compound & symmetry & system & method & remark & surface energy [J/m2] \\
\hline
V3Mo3Si2 & R32 & (10-10) surface, 5.8 Å film & r²SCAN+D3(BJ) & - & 3.46 \\
cadmium germanium nitride & I-42d & (110) slab, 5.2 Å film & PBEsol+D3(BJ) & doubtful: it includes the strain energy of another functional's geometry & 1.98 \\
LaYAsSb & R3m & (11-20) slab, 6.5 Å film & r²SCAN & - & 1.20 \\
CsClF & I4/mmm & (110) surface, 12.0 Å film & r²SCAN+SOC & doubtful: it includes the strain energy of another functional's geometry & 0.12 \\
sodium lithium rhodium hydride Na2LiRhH6 & Fm-3m & (110) slab, 5.1 Å film & LAK & doubtful: it includes the strain energy of another functional's geometry & 0.57 \\
magnesium zinc oxide Mg2ZnO3 & Cmmm & (010) slab, 12.7 Å film & rigid-ion Morse (force field) & - & 1.07 \\
strontium yttrium telluride Sr4YTe5 & I4/m & (110) slab, 14.5 Å film & PET-OMAD-S (machine-learned potential) & - & 0.47 \\
GeSi3C & R-3m & (11-20) surface, 3.6 Å film & r²SCAN+SOC & doubtful: it includes the strain energy of another functional's geometry & 0.92 \\